Calculated properties

alpha-cristobalite SiO2 (101) surface carrying 4.9 × 10¹⁴ single silanols/cm², band of the torsion of OH bonded to Si (one mode per cell) at the reacting site after the step O-HfI3* + H → O-HfI2* + HI (earlier: HfI4 binds at O-H and loses I as HI), cell covering 1.6 square nanometres by r²SCAN+rVV10 (remark: not checked against measurements; the product may have lower forms) -> infrared intensity (per cell, field normal to the surface) 0.5 km/mol
wurtzite GaN [P63mc], Sc on Ga's site next to Zn on Ga's site, charge 0, spin 1/2, about Cs symmetry, nucleus: N with 2 Ga at 1.91 Å, 1 Zn at 1.97 Å and 1 Sc at 2.06 Å, 3.25 Å from the atom with the most spin by DD-PBE0 on HSE06 geometries -> isotropic ¹⁴N hyperfine coupling a 2.90 MHz, axial ¹⁴N hyperfine coupling b (A∥ = a + 2b) 4.72 MHz, quadrupole coupling eQVzz/h of ¹⁴N -1.25 MHz, net spin on the atom (in its Voronoi cell) 0.090 electrons
cluster of 5 palladium atoms on an octahedrally coordinated (1T) HfS2 monolayer, unreacted on the surface by PBEsol (remark: the same calculation in r2SCAN+rVV10 missed its lab check) -> energy of the heaped or upright form less the flat-lying form 1.44 eV
reaction Cu(hfac)(vtms)* → Cu(vtms)* + hfac* on Al-terminated θ-CuAl2(001) precovered with 5.5 C2H5 per nm², 1.83 nm² cell, hfac: hexafluoroacetylacetonate, vtms: vinyltrimethylsilane, SiC5H12 by RPBE//rev-vdW-DF2 (remark: the surface itself rearranges; it may split as it lands; the layer rearranges into a higher form than its reference, and a lower one may exist; no saddle was found on the path; the reactant is unbound in this method, so this means little) -> energy of the proposed path's top above the adsorbed reactant 3.82 eV